Simulation summary

[DFT (PBEsol)] (110)-oriented MoTiN surface in I41md, #109, slab thickness = 7.4 Å: E_surf = 3.0 J m⁻²
[DFT (PBE)] (100)-oriented α-cristobalite SiO2 surface, slab thickness = 5.0 Å: E_surf = 0.7 J m⁻²; vs experiment: SiO2 (amorphous): mean surface energy 0.259 J/m² (296 K, heat of solution)
[SevenNet-0 (machine-learned potential)] (100)-oriented collapsed tetragonal Fe2CaAs2 surface in I4/mmm, #139, slab thickness = 7.9 Å: E_surf = 1.1 J m⁻²
[PW91] (11-20)-oriented NiCoFe surface in P3m1, #156, slab thickness = 3.8 Å (remark: doubtful: it includes the strain energy of another functional's geometry): E_surf = 2.5 J m⁻²
[DFT (PBE)] (10-10)-oriented ZrN surface in P63/mmc, #194, slab thickness = 5.5 Å (remark: doubtful: it includes the strain energy of another functional's geometry): E_surf = 1.5 J m⁻²
[PET-OMat-S (machine-learned potential)] Mg3SSeTe in P3m1, (11-20) surface, 6.4 Å film: E_surf = 0.4 J m⁻²
[DFT (PBE)] rock-salt TiN in Fm-3m, (110) surface, 8.9 Å film (remark: doubtful: it includes the strain energy of another functional's geometry): E_surf = 2.7 J m⁻²
[DFT (PBE)] LuF3 in P-3m1, (11-20) surface, 3.9 Å film: E_surf = 0.2 J m⁻²
[MACE-MPA-0+D3(BJ) (machine-learned potential)] Al2GeSiO7 in Cm, (010) surface, 3.9 Å film (remark: doubtful: the cell's symmetry or starting geometry may have kept it from a lower structure): E_surf = 2.4 J m⁻²
[optB86b-vdW] Y2O3 in R-3c, (0001) surface, 5.1 Å film (remark: doubtful: it includes the strain energy of another functional's geometry): E_surf = 1.6 J m⁻²; vs experiment: Y2O3 (cubic, Ia-3): mean surface energy 1.66 J/m² (surface enthalpy)
[DFT (PBE)] (010)-oriented marcasite-type FeP2 surface in Pnnm, #58, slab thickness = 8.5 Å (remark: doubtful): E_surf = 1.7 J m⁻²
[PET-OMat-S (machine-learned potential)] (100)-oriented NbTiGe2Si2 surface in C2, #5, slab thickness = 8.6 Å: E_surf = 1.6 J m⁻²
[LAK] (11-20)-oriented In2SbBi surface in R3m, #160, slab thickness = 9.5 Å (remark: doubtful: it includes the strain energy of another functional's geometry): E_surf = 0.4 J m⁻²
[PW91] (010)-oriented CuCoSi2 surface in Pmn21, #31, slab thickness = 10.4 Å (remark: doubtful: it includes the strain energy of another functional's geometry): E_surf = 1.8 J m⁻²
[DFT (PBEsol)] (100)-oriented TlNi2S2 surface in I4/mmm, #139, slab thickness = 3.7 Å: E_surf = 0.4 J m⁻²
[PET-OMat-S (machine-learned potential)] (0001)-oriented hcp Cd surface in P63/mmc, #194, slab thickness = 13.2 Å: E_surf = 0.3 J m⁻²; vs experiment: Cd (phase not stated): mean surface energy 0.67 J/m² (573 K)
[MS2] (110)-oriented zinc blende GaAs surface, slab thickness = 4.1 Å (remark: doubtful: it includes the strain energy of another functional's geometry): E_surf = 0.6 J m⁻²; vs experiment: surface energy 0.86 J/m² (zinc-blende, (110) face)
[PET-OMat-S (machine-learned potential)] (110)-oriented L10 NiFe surface in P4/mmm, #123, slab thickness = 3.5 Å: E_surf = 2.4 J m⁻²
[PET-OMat-S (machine-learned potential)] (100)-oriented wurtzite-derived ZnSiN2 surface, slab thickness = 13.2 Å: E_surf = 1.9 J m⁻²
[rev-vdW-DF2] Sc2InN3 in P-3m1, (10-10) surface, 8.4 Å film (remark: doubtful: it includes the strain energy of another functional's geometry): E_surf = 3.0 J m⁻²
[SCAN] (11-20)-oriented TaP surface in P-6m2, #187, slab thickness = 9.9 Å (remark: doubtful: it includes the strain energy of another functional's geometry): E_surf = 2.8 J m⁻²
[DFT-LDA] (010)-oriented ordered Ga0.5Al0.5As surface in Cm, #8, slab thickness = 10.1 Å (remark: doubtful: it includes the strain energy of another functional's geometry): E_surf = 0.9 J m⁻²
[MACE-MPA-0+D3(BJ) (machine-learned potential)] (001)-oriented β-Sb2O3 surface, slab thickness = 8.1 Å: E_surf = 0.9 J m⁻²
[PET-OMat-S (machine-learned potential)] (010)-oriented VHfSi4 surface in Amm2, #38, slab thickness = 8.9 Å: E_surf = 1.7 J m⁻²